Calculations on an O atom (bonded to 2 Ga; 3.94 Å from the defect) at interstitial H (charge +1; as a hydroxyl; nearest metals Zn at 2.3 Å, Zn at 2.4 Å, Ga at 2.4 Å, Ga at 2.5 Å and In at 3.0 Å) in amorphous 2:3:1 indium-gallium-zinc oxide with r²SCAN (remark: not checked against measurements; a learned potential made the glass; without the cell's charged background, about 0.2 eV higher per unit of positive charge; with the core hole its sign may differ) yield an O 1s BE shift (initial state only) vs. mean O BE of the defect-free film of 0.06 eV and an initial-state contribution to the O 1s binding energy shift, referenced to the same atom with no defect present of 0.01 eV.